When the mean spectrum of 64 random O atoms in a-InGaZnO₄ cooled at a rate of 270 × 10¹² K/s (defect-free, 1 eV broadening, energy scale calibrated to ZnO's measured peak) is calculated with r2SCAN with half a core hole (remark: not checked against measurements; a learned potential made the glass), the peak photoabsorption cross section in the single-peaked O K-edge spectrum is 0.94 Mb.